a search for hops corrected in HSE06 (with a learned potential, which alone relaxed some or all structures) predicts that Na2SiTeO6 (R3) (ion: Na, by: vacancy, directions: 1) has an activation energy for sodium migration by the vacancy mechanism along the most favourable path, calculated with HSE06 of 0.38 eV.

r²SCANh gives Hf3GeO8 (I-42m) a computed min. direct gap of 6.35 eV, a density ρ of 9.48 g/cm^3 and an E_hull (compound itself excluded from the hull) of 13 meV atom⁻¹.

r²SCAN with spin-orbit coupling, self-consistent gives KNi2S2 (potassium nickel sulfide) (I4/mmm) a MCA constant K from self-consistent r2SCAN calculations of 1.292 MJ/m³ and a self-consistent r2SCAN magnetic anisotropy energy per magnetic atom of 0.363 meV.

DFT (r2SCAN) predicts that Lu2Co2I (lutetium cobalt iodide) (P6_3/mmc) has a maximum local moment m_max of 1.63 μB, a Js of 0.30 T, a magnitude of the spin polarization at the Fermi level of 21 % and a magnetic energy difference ΔE = E_other − EFM (lowest-energy other order) of 7 meV per magnetic atom.

r²SCAN+rVV10 predicts that MnBaGeS4 (Fdd2) has a magnetic moment of 0.00 Bohr magnetons per atom.

DFT (r2SCAN) predicts that a (010)-oriented surface of Fe2NiB (iron nickel boride) (Pnma) has an E_surf of 2.58 J/m^2.

DFT (r2SCAN) predicts that SrMg2As2 (strontium magnesium arsenide) (P-3m1) has a bulk modulus K of 52 GPa.

a photovoltaic cell's simulation (drift-diffusion from r²SCAN+rVV10 and HSE06, with an input set by hand) gives SnP2S6 (R3) (light: sun, lifetime: 1, gap: HSE06, bands: semilocal, shift: -0.39) (remark: with an input set by hand) a power conversion efficiency (PCE) under sunlight of 11.18 %, a Voc under sunlight of 1.01 V, a short-circuit current density Jsc normalized to solar irradiance of 137 mA/W and a fill factor under solar illumination of 81 %.